Computed values

Task: estimate the ωB97M-V/SMD//B3LYP-D4 result for the transition state in the aqueous cleavage of the Ge-H bond of GeH(GeH3)2-H (a cluster model of germanium) by H3PO4 (3 further explicit waters, etchant at 1 mol/L, direct path with no adduct; at this point: Ge-O forms, Ge-H breaks and 3 H transfers).
Answer: Wiberg bond order between the central Ge and the leaving H 0.41, q_IAO(central Ge) 0.35 e, intrinsic atomic orbital (IAO) charge of the departing hydrogen -0.17 e and Wiberg index of the developing Ge···O bond 0.25

Q: What does ωB97M-V//ωB97X-D3(BJ) give for the electron-impact fragmentation of IrBr(CO)₃ gas into the anion IrBr(CO)₂⁻ and the cation CO⁺ (remark: not checked against measurements)?
A: The thermochemical threshold at 0 K is 13.63 eV.